DFT results

r²SCAN gives a (10-10)-oriented HfZr₂ surface in #191 (t_film = 8.6 Å) a density of states within about 0.2 eV of the Fermi level of 1.189 states/eV per atom. vdW-DF2 predicts that CaFAt in #129 (remark: doubtful: it includes the strain energy of another functional's geometry) has a formation energy of -3.0 eV per atom. GGA-PBEsol gives Zn₄InPbSi₂As₈ in #38 a density of states within about 0.4 eV of the Fermi level of 0.304 states/eV per atom and an energy of mixing from Zn2InSiAs4 and Zn2PbSiAs4 in the I-42m structure of -1.169 meV/atom. v2-sregTM predicts that an isolated sheet of AuAsTe in #29 (thickness 1 layer) has an ionization potential of 4.8 eV. HISS gives Ba₇LaBi₂Se₄ in #1 (far configuration) (remark: doubtful: it includes the strain energy of another functional's geometry) an interaction energy of the pair (negative for attraction) of -0.117 eV. r²SCAN gives a neutral vacant aluminum site in AgAlSiTe₄ in #82 (35-atom supercell) a mean outward shift of the defect site's first shell of neighbours of -0.456 Å and a largest shift of a host atom of 0.875 Å. MACE-MPA-0+D3(BJ) (machine-learned potential) gives a neutral vacant barium site in BaSeS in #63 (supercell size: 30 atoms, reference: pure elements) a formation energy of 5.4 eV. r²SCAN+D3(BJ) predicts that a (10-10)-oriented Mo₂Zn surface in #164 (t_film = 7.7 Å) has a density of states within about 0.2 eV of the Fermi level of 0.853 states/eV per atom. GGA-PBEsol predicts that GeTe₂ (germanium ditelluride) in #92 has a formation energy of 0.1 eV per atom. r²SCAN gives Mn₃ReAu₄Ga₈ in #42 (remark: doubtful: it includes the strain energy of another functional's geometry) an energy of mixing from MnAuGa2 and ReAuGa2 in the Pmma structure of -36.02 meV/atom. LDA gives an indium atom occupying an aluminum lattice site in ordered Ga₀.₇₅Al₀.₂₅N in #42 (substituted fraction x = 1/4) a calculated widest gap near the Fermi level of 2.023 eV and a calculated gap between filled and empty levels of 2.023 eV. Measurements on Ga0.75Al0.25N (alloy) find an optical gap of 4.2 eV (film, nanostructure, 10 K, approximate absorption edge, waveguide layer in GaN quantum dot heterostructure, photoluminescence excitation). HSE gives a neutral Li interstitial in AuGa5Te8 in P-42m (28-atom cell, from the pure elements) (remark: doubtful: it includes the strain energy of another functional's geometry) a formation energy of -0.4 eV. r²SCAN gives Ba substituting for Sr (site 1 of 2) in SrSn3 in R-3m (1 in 8) (remark: doubtful: the cells may differ in a second way, such as a distortion that only some of them made, so their differences needn't come from the stated change) a density of states within about 0.4 eV of the Fermi level of 0.387 states/eV per atom. r²SCAN gives a manganese atom occupying an iron lattice site (site 1 of 2) in Fe₆AlGe in #187 (substituted fraction x = 1/18) a lattice constant a of 5.230 Å, a lattice constant c of 4.234 Å, a mean distance from the doped site to its 12 nearest neighbours of 2.611 Å and a change in volume per atom of 0.854 %. vdW-DF3-opt2 gives CaMgY2 in P4/mmm a density of states within about 0.2 eV of the Fermi level of 1.200 states/eV per atom and a mean Fermi velocity of 1.767 10⁵ m/s. HSE12s gives a neutral C interstitial in Ti6CO2 in Pnnm (36-atom cell) (remark: doubtful: a label or description may not fit the structure that was computed) a density of states within about 0.4 eV of the Fermi level of 0.441 states/eV per atom. optB88-vdW predicts that CaScPt₂Ga₂ in #164 has a density of states within about 0.2 eV of the Fermi level of 0.568 states/eV per atom. HSE03 predicts that the (110) surface of UAu2Al2 in Cmme (4.3 Å film) (remark: not the ground state) has a net magnetic moment of 0.7 μB per atom. r²SCAN gives GdAl₃C₃ in #194 a density of states within about 0.4 eV of the Fermi level of 0.038 states/eV per atom, a spin polarisation near the Fermi level of 70.98 % and a largest spin moment on one atom of 6.780 μB. r²SCAN+rVV10 predicts that V4Ni2Pd in Cmmm has a density of states within about 0.4 eV of the Fermi level of 1.021 states/eV per atom and an energy of mixing from V4Ni3 and V4Pd3 in the P6/mmm structure of 6.917 meV/atom. r²SCAN predicts that Nb substituting for Sc (next to 10 In and 2 Sc) in Sc3In7 in P-1 (1 in 9) has a lattice constant a of 4.381 Å, a lattice constant b of 6.294 Å, a lattice constant c of 8.505 Å, a mean distance from the doped site to its 12 nearest neighbours of 3.131 Å and a change in volume per atom of -1.427 %. GGA-PBEsol gives the (100) surface of Ta4AlGe in I422 (9.4 Å film) a surface energy of 2.8 J/m². GGA-PBEsol gives a (100)-oriented Mn₃Fe₄ surface in #107 (t_film = 4.9 Å) (remark: doubtful) a mean distance to the nearest neighbour of 2.369 Å, a distance between the film's outermost nuclei of 4.035 Å and a shortest distance between two atoms of 2.288 Å. SCAN+rVV10 gives a (10-10)-oriented Y₃Pd₂Ga₃Ge surface in #189 (t_film = 19.1 Å) a work function of 3.3 eV.